{"formula": "Sc5Sb4S", "sg": "I4/mmm", "case": "(100) slab, 8.1 Å thin film", "xc": "optB88-vdW", "D(E) averaged from about 0.2 eV below to about 0.2 eV above EF [states/eV per atom]": 0.496}